First-principles data

HSE run on B3AlNAs3 (space group P3m1) finished: cell volume per atom = 14 Å³/atom
OFR2 run on UPt2In (space group I4/mmm) finished: net spin moment = 0.0 μB/atom
LAK run on NiSi2P3 (space group Imm2) finished: density of states N(E) averaged over approximately E_F ± 0.2 eV = 0.210 states/eV per atom
HISS run on RuCoNi2Si8 (space group R-3m) finished: density of states N(E) averaged over approximately E_F ± 0.4 eV = 0.191 states/eV per atom
GGA-PBEsol run on SrBaHfVO6 (space group F-43m) finished: density of states N(E) averaged over approximately E_F ± 0.2 eV = 0.323 states/eV per atom, spin polarisation of the electronic states near the Fermi level = 95.68 %, maximum local spin moment = 0.905 μB
r2SCAN+rVV10 run on TiHfTaSe6 (space group P3m1) finished: elastic tensor component C33 = 41.97 GPa, elastic tensor component C44 = 13.60 GPa, Poisson's ratio from the Hill-averaged bulk and shear moduli = 0.216
HSE12 run on Si3Ge5O16 (space group P1), at 1.5 GPa finished: calculated lowest direct bandgap = 6.751 eV
MACE-MPA-0 (machine-learned potential) run on FeCo3Pt3 (space group R3m) finished: bulk modulus B_0 = 214 GPa
r²SCAN run on Sr2YTaO6 (space group P2_1/c), at 4 GPa finished: maximum distance from Sr to its first-shell neighbors = 2.897 angstrom, ΔV/V = -2.483 %
HISS run on CH6BF4N3 (space group R3m), at 2 GPa finished: m_e* = 1.90 mₑ
r²SCAN run on Sr4PbS5 (space group I4/m) finished: hole effective mass (harmonic mean over directions) = 0.461 mₑ
HSE run on Li3LuAs2 (space group P-3m1) (remark: without LO-TO splitting) finished: highest Γ-point phonon frequency = 457 cm^-1
optPBE-vdW run on Hg2MgSTe2 (space group I-4m2) finished: wavenumber of the lowest-lying optical phonon at the Brillouin zone centre (negative if imaginary) = 17.22 cm^-1
r2SCAN+rVV10 run on V7Cu (space group I4/mmm) finished: density of states N(E) averaged over approximately E_F ± 0.2 eV = 1.146 states/eV per atom
PBEsol+D3 run on MgHg5S6 (space group C222) (remark: doubtful: it includes the strain energy of another functional's geometry) finished: formation energy from the elements = -0.5 eV atom⁻¹
HSE run on Ba2Li6In (space group P-3m1), -3% uniaxial deformation along [0001] (remark: doubtful: the k-mesh, or the interpolation on it, may be too coarse) finished: density of states N(E) averaged over approximately E_F ± 0.2 eV = 0.538 states/eV per atom, E_strained − E_unstrained = 0.633 meV per atom, uniaxial normal stress (compression negative) = -0.059 GPa